Within r²SCAN+rVV10, I (#71) is found to have a second-order elastic constant C11 of 173 GPa, a second-order elastic constant C12 of 19.1 GPa, a second-order elastic constant C13 of -0.4 GPa, a second-order elastic constant C22 of 27.5 GPa, a second-order elastic constant C23 of 3.6 GPa and a second-order elastic constant C33 of 18.9 GPa.
AuAlBi (#129) was studied in r2SCAN, where its Bi 6p orbital occupancy per atom equals 3.2 and its bismuth 6p band centre (filled states only, Fermi level at zero) equals -3.05 eV.
Within r2SCAN, WPd4Ag (Pmmm) is found to have a formation energy of -0.06 eV atom⁻¹.
CoMnCr2Se6 (#146) was studied in r2SCAN, where its mean atomic volume equals 19.4 A^3/atom.
Within r²SCAN+rVV10, Ca6RuSb2 (P-62m) is found to have a mean atomic volume of 28.7 A^3/atom.
Within r2SCAN, Ba2SrCa (Cmmm) is found to have a Bader partial charge averaged over Ba sites of 0.36 e, a Bader partial charge averaged over Sr sites of -0.25 e and a Bader partial charge averaged over Ca sites of -0.47 e.
Within r²SCAN+rVV10, Rb3Tm2SbTe6 (#12) is found to have a mean atomic volume of 36.2 A^3/atom.
Ag3PuI2F6 (#12) was studied in r²SCAN+U, where its formation energy equals -1.99 eV atom⁻¹.
Na2BiIO6 (#14) was studied in r2SCAN, where its principal component of the electric field gradient at the sodium site equals -0.83 ×10²¹ V/m², its asymmetry parameter η of the Na EFG tensor equals 0.37, its magnitude of the Na quadrupole coupling constant equals 2.07 MHz, its max. NQR freq. (Na) equals 1.06 MHz, its principal component of the electric field gradient at the bismuth site equals -5.89 ×10²¹ V/m² and its asymmetry parameter η of the Bi EFG tensor equals 0.67.
Ba3Pd2Sn4 (#12) was studied in r2SCAN, where its interband contribution to ε2 at 0.5 eV equals 37, its interband contribution to ε2 at 0.75 eV equals 19, its interband contribution to ε2 at 1 eV equals 13, its interband contribution to ε2 at 1.25 eV equals 15, its interband contribution to ε2 at 1.5 eV equals 15 and its interband contribution to ε2 at 2 eV equals 8.7.
Within r2SCAN, NdNi2Sn2 (#139) is found to have a N_5d(EF) of Nd in states/(eV·Nd atom) of 0.87, a N_3d(EF) of Ni in states/(eV·Ni atom) of 0.77, a N_5s(EF) of Sn in states/(eV·Sn atom) of 0.044 and a N_5p(EF) of Sn in states/(eV·Sn atom) of 0.34.
ScZn2 (#74) was studied in r2SCAN, where its mean atoms-in-molecules (AIM) basin volume for Sc equals 12.0 Å^3 and its mean atoms-in-molecules (AIM) basin volume for Zn equals 19.7 Å^3.
HfRh4In3 (I4/mmm) was studied in r2SCAN, where its principal component of the electric field gradient at the hafnium site equals -3.47 ×10²¹ V/m², its asymmetry parameter η of the Hf EFG tensor equals 0.00, its magnitude of the Hf quadrupole coupling constant equals 283 MHz, its max. NQR freq. (Hf) equals 60.5 MHz, its principal component of the electric field gradient at the rhodium site equals -1.67 ×10²¹ V/m² and its asymmetry parameter η of the Rh EFG tensor equals 0.86.
La2Ir4BiSb3 (P-4m2) was studied in r2SCAN, where its density of states at the Fermi energy including spin-orbit interaction equals 0.60 per eV per atom.
Within r2SCAN, Y2RuGe (#38) is found to have a second-order elastic constant C44 of 42.4 GPa, a second-order elastic constant C55 of 39.1 GPa and a second-order elastic constant C66 of 48.0 GPa.
Within r2SCAN, Ca2Ni4Ge3Sb (#115) is found to have a real part of the dielectric function at 633 nm of -5.2 and an absorptive part ε2 of the complex permittivity for 633 nm light of 11.
Within HSE06, CaZnPBr (#166) is found to have a calculated Eg (direct) of 2.20 eV and a calculated band-gap energy (incl. SOC) of 2.13 eV.
CuCoPtS4 (#74) was studied in r2SCAN, where its density-of-states mass of conduction electrons equals 1.4 mₑ, its NC (300 K) equals 4.3e+19 per cm³, its energy difference between the first and second conduction bands equals 0.00 eV, its hole eff. mass equals 2.6 mₑ, its mdh* equals 3.4 mₑ and its valence-band effective DOS at 300 K equals 1.6e+20 per cm³.
Within r2SCAN, V6Ga2N (#139) is found to have a Drude plasma frequency of 2.19 eV, a Fermi velocity vF (rms) of 2.02 ×10⁵ m/s, an electrical resistivity times electron MFP of 21.8 ×10⁻¹⁶ Ω m², a smallest principal plasma frequency of 1.97 eV, an ωp,max of 2.30 eV and a resistivity scaling figure of merit ρλ for the best axis of 20.0 ×10⁻¹⁶ Ω m².
HfNiGe (#62) was studied in r2SCAN, where its second-order elastic constant C44 equals 101 GPa, its second-order elastic constant C55 equals 96.0 GPa and its second-order elastic constant C66 equals 118 GPa.
LaMg10Pd2 (Fmmm) was studied in r2SCAN, where its shortest Mg–Pd bond length equals 2.77 Å, its minimum Mg–Mg interatomic distance equals 2.84 Å and its shortest La–Mg bond length equals 3.43 Å.
Ba2Ga(OH)7 (#15) was studied in r²SCAN shifted to the HSE06 gap, where its static refractive index n(0) equals 1.66, its high-frequency dielectric constant ε∞ equals 2.76, its refractive index n (λ = 589 nm) equals 1.68, its static electronic birefringence equals 0.005, its Δn at 589 nm equals 0.005 and its Abbe no. equals 58.
ZrRu3Ga2 (#123) was studied in r2SCAN, where its formation energy equals -0.47 eV atom⁻¹.
Within r²SCAN with spin–orbit coupling, BaCuGaF6 (#5) is found to have a spin-orbit-induced spin splitting in the valence band of 0.00 meV and a conduction-band spin splitting of 0.00 meV.
Within r²SCAN+rVV10, Rb2Sc2UTe6 (#12) is found to have a Te 5s orbital occupancy per atom of 1.7, a mean energy of the filled tellurium 5s states measured from the valence band edge of -10.49 eV, a Te 5p orbital occupancy per atom of 4.7 and a mean energy of the filled tellurium 5p states measured from the valence band edge of -2.10 eV.
Yb2CuGe6 (Amm2) was studied in r2SCAN, where its shortest Cu–Ge bond length equals 2.34 Å, its minimum Ge–Ge interatomic distance equals 2.47 Å and its shortest Yb–Ge bond length equals 2.99 Å.
Zr3InCN (P-3m1) was studied in r2SCAN, where its reflectivity at 450 nm equals 50 %, its reflectivity at 550 nm equals 54 %, its reflectivity at 633 nm equals 53 % and its reflectivity at 650 nm equals 53 %.
Within r²SCAN+U, melilite-type Ba2MnSi2O7 is found to have a TN of 3.3 K, a mean-field estimate of the ordering temperature of 5.7 K, an asymptotic Curie temperature of -5.5 K, a spin wave (SW) bandwidth WSW of 0.61 meV, a spin-wave velocity along the fastest direction of 0.36 km s⁻¹ and a minimum magnon velocity v_min of 0.09 km s⁻¹.
BaAlF6 (R-3m) was studied in r2SCAN, where its mean atomic spin moment of fluorine including its induced spin density equals 0.17 μB.
Within r2SCAN, EuPt2H6 (#123) is found to have a Drude plasma frequency of 5.47 eV, a Fermi velocity vF (rms) of 6.88 ×10⁵ m/s, an electrical resistivity times electron MFP of 12.2 ×10⁻¹⁶ Ω m², a smallest principal plasma frequency of 5.02 eV, an ωp,max of 5.68 eV and a resistivity scaling figure of merit ρλ for the best axis of 11.9 ×10⁻¹⁶ Ω m².
Within r2SCAN, BaCu4F12 (#229) is found to have a density of 4.39 g/cc.
Within HSE06, C16H20O3S (Cc) is found to have a calculated band gap Eg of 3.72 eV.